Simulation summary

S-site As (site 4 of 4) in Sn3VS4Te4 (space group No. 156) (1 in 12) was studied in r2SCAN+D3(BJ) (remark: doubtful: the cells may differ in a second way, such as a distortion that only some of them made, so their differences needn't come from the stated change), where its density of states within about 0.4 eV of the Fermi level equals 0.466 states/eV per atom, its spin polarisation near the Fermi level equals 24.00 %, its net spin moment of the cell equals 3.759 μB and its largest spin moment on one atom equals 1.724 μB.

The neutral Sc vacancy in Sc2CS (space group No. 166) (28-atom cell) was studied in DFT (LDA), where its density of states within about 0.4 eV of the Fermi level equals 0.409 states/eV per atom.

Within HISS, a neutral Ge vacancy in SrCa2In2Ge (space group Cmcm) (36-atom cell) is found to have a density of states within about 0.4 eV of the Fermi level of 0.338 states/eV per atom.

A neutral Sn vacancy in Ti2NbSn (space group P4/mmm) (32-atom cell) was studied in DFT-r2SCAN, where its density of states within about 0.4 eV of the Fermi level equals 0.953 states/eV per atom.

Within r2SCAN+D3(BJ), a neutral P-on-Zr antisite (site 3 of 3) in Zr5P2Se4 (space group No. 12) (33-atom cell) is found to have a density of states within about 0.4 eV of the Fermi level of 0.328 states/eV per atom.

Within SOGGA, Pd-site Cu in delta-Al3Pd2 (1 in 18) is found to have a density of states within about 0.4 eV of the Fermi level of 0.235 states/eV per atom.

Within DFT-r2SCAN, Ir3MnLa2Si4 (space group No. 21) is found to have a density of states within about 0.4 eV of the Fermi level of 0.589 states/eV per atom, a spin polarisation near the Fermi level of -1.01 % and a largest spin moment on one atom of 3.232 μB.

Within DFT-HSE06, the neutral Se vacancy (site 2 of 4) in Pt2SnHfSe8 (space group No. 12) (24-atom cell) is found to have a density of states within about 0.4 eV of the Fermi level of 0.101 states/eV per atom.

A neutral C interstitial in MnAu5Cu (space group P4/mmm) (28-atom cell) was studied in DFT-PBEsol, where its density of states within about 0.4 eV of the Fermi level equals 0.378 states/eV per atom, its spin polarisation near the Fermi level equals -19.92 %, its net spin moment of the cell equals 16.23 μB and its largest spin moment on one atom equals 4.128 μB.

A neutral La-on-Ca antisite in Rh2LaCa (space group No. 123) (32-atom cell) was studied in DFT-HSE06, where its density of states within about 0.4 eV of the Fermi level equals 0.334 states/eV per atom.

Within DFT-r2SCAN, Sn-site In (site 6 of 7) in Sn7Ge2Si5 (space group No. 44) (1 in 14) is found to have a density of states within about 0.4 eV of the Fermi level of 0.114 states/eV per atom.

Within GAM, AgPdSr (space group No. 74) is found to have a density of states within about 0.4 eV of the Fermi level of 0.358 states/eV per atom.